DFT results

Task: estimate the r2SCAN+rVV10 result for the BaAg2(011)/K2PtS2(011) interface (remark: this method failed a lab check: work of separation).
Answer: work of separation 0.75 J/m2